{"formula": "2H-SZn", "case": "ε_[11-20] = -1.2%, uniaxial", "xc": "r2SCAN", "mean transverse normal strain [%]": 0.331}
{"formula": "MgLa2SnO6", "sg": "R-3", "case": "+1.6% uniaxial strain along [0001]", "xc": "r2SCAN", "mean transverse normal strain [%]": -0.319}
{"formula": "rhombohedral CdS2Zn", "sg": "R3m, #160", "case": "ε_[0001] = -2.4%, uniaxial", "xc": "r2SCAN", "mean transverse normal strain [%]": 0.764}
{"formula": "tetragonal Ga2Te5", "sg": "I4/m, #87", "case": "ε_[001] = +2.4%, uniaxial", "xc": "r2SCAN", "mean transverse normal strain [%]": -0.492}